Computed values

tetragonal Ru₆CoSi₇ (P4/mmm, tetragonal)
functional: HSE06
minimum optical phonon frequency ω_min at the Γ point (imaginary modes negative): 45.06 cm⁻¹